Crystal  Space group  Case  Method  Remark  Surface energy [J/m2]
RuCo2Ni2(001) surface  No. 12  10.6 Å film  SevenNet-l3i5 (machine-learned potential)  -  3.05
BaSr3Sb2O  I4mm  (100) surface, 7.4 Å film  PBEsol  -  0.80
Y4RhNi(001) surface  No. 15  7.6 Å film  r2SCAN  -  1.14
MgHg2Se3  Imm2  (100) surface, 6.5 Å film  SevenNet-l3i5 (machine-learned potential)  -  0.25
PdCo3SiGe3(010) surface  No. 8  5.4 Å film  SevenNet-l3i5 (machine-learned potential)  doubtful: the cell's symmetry or starting geometry may have kept it from a lower structure  1.18
Cd2In2O5(11-20) surface  No. 160  3.5 Å film  r2SCAN  -  0.83
alpha-cristobalite GeO2  P41212  (100) surface, 5.0 Å film  r2SCAN  -  0.61
V2Pd5(001) surface  No. 15  7.0 Å film  PET-OMat-S (machine-learned potential)  -  1.80
BaNiO2(100) surface  No. 63  8.4 Å film  r2SCAN  -  1.37
YbAuIn2  Cmcm  (001) surface, 15.0 Å film  MACE-MPA-0 (machine-learned potential)  -  0.81
NbRu3(0001) surface  No. 194  4.3 Å film  SevenNet-l3i5 (machine-learned potential)  -  1.92
CrTiSiN(11-20) surface  No. 160  8.7 Å film  HSE06  doubtful: it includes the strain energy of another functional's geometry  1.45
Mg2Co3Ga(10-10) surface  No. 194  8.4 Å film  HSE06  doubtful: it includes the strain energy of another functional's geometry  1.44
Ga4AlSb5(100) surface  No. 119  8.7 Å film  PBEsol  -  0.57
TaPd(100) surface  No. 129  6.6 Å film  rVV10  doubtful: it includes the strain energy of another functional's geometry  2.67
BaBF5(100) surface  No. 31  9.9 Å film  PBEsol  -  0.30
Pd4Te(001) surface  No. 114  14.4 Å film  HSE06  doubtful: it includes the strain energy of another functional's geometry  1.20
Ca2HfPbO6(010) surface  No. 14  5.8 Å film  MACE-MPA-0 (machine-learned potential)  -  0.98
Sc4Ru3Si(110) surface  No. 123  6.9 Å film  HSE06  doubtful: it includes the strain energy of another functional's geometry  2.00
RbVO3  Pbcm  (010) surface, 17.0 Å film  BLYP  doubtful: it includes the strain energy of another functional's geometry  0.15
Mg2HfZr3N6(010) surface  No. 12  4.8 Å film  PBEsol  -  2.61
Sc2Co2Si(010) surface  No. 15  10.0 Å film  HSE06  doubtful: it includes the strain energy of another functional's geometry  1.75
TaNiSi(11-20) surface  No. 166  3.9 Å film  MS-B86bl  doubtful: it includes the strain energy of another functional's geometry  2.05
Al4PAs2Sb(100) surface  No. 121  8.6 Å film  PBEsol  -  1.10